Simulation summary

Compound & Symmetry & Functional & Mean energy of a set of vacancies [eV] \\
\hline
CuAu-type LiBi & - & r²SCAN+rVV10 & 0.50 \\
hexagonal CoZn3 & P63/mmc & DFT (r2SCAN) & 0.83 \\
orthorhombic La3Pd4Si4 & Immm & DFT (r2SCAN) & 1.76 \\
tetragonal Cr3Si4 & I4/mmm & DFT (r2SCAN) & 1.77 \\